First-principles data

## gaseous Co(OAc)3
PBE0-D3(BJ) results
energy of the quintet relative to the singlet: 34.5 kJ/mol
singlet–triplet gap, E(triplet) − E(singlet): 38.1 kJ mol⁻¹